DFT results

We ran HSE06//r2SCAN+rVV10 on the removal of one surface atom as SiI(g) on initially bare Si(111), with adatoms and rest atoms (2×2), after adsorbing 3.9 I per nm² (1.53 nm² cell) (remark: not checked against measurements; a rebuilt layer, which a real surface needn't reach; an upper bound) and found that its removal energy (at the easiest site found, with any ligands taken from the surface) is 4.51 eV.
When an O atom (bonded to 2 In and 1 Ga at 1.90 to 2.21 Å) in amorphous InGaO_x (In/Ga = 1/5) (no defects, quench #5) is calculated with r2SCAN (remark: such values missed their lab check; a learned potential made the glass; the sign means little, as η is near 1), the quadrupole coupling C_Q of ¹⁷O is 5.30 MHz and the field-gradient asymmetry η is 0.95.
We ran HSE06 on V_N + H near the Al<sub>2</sub>O<sub>3</sub>/GaN(0001) interface (depth 1.5 Å in the GaN, Ga-polar (0001) face against Al<sub>2</sub>O<sub>3</sub>, interface 1) (remark: one site in one model; its depth differs with its charge) and found that its net spin moment (charge state -1) is 1 μB, its length of the H atom's shortest bond, to Ga (charge state -1) is 1.633 Å, its intrinsic atomic orbital (IAO) charge of the H atom (charge state -1) is -0.15 e and its largest Hirshfeld spin of one atom, on Ga (charge state -1) is 0.20 μB.
When gaseous MgCp(OtBu) (name: (tert-butoxo)(cyclopentadienyl)magnesium) is calculated with ωB97X-D3(BJ), the Hirshfeld charge on the Mg atom is 0.60 e, the Hirshfeld charge on the cyclopentadienyl ligand is -0.20 e and the Hirshfeld charge on the tert-butoxo ligand is -0.40 e.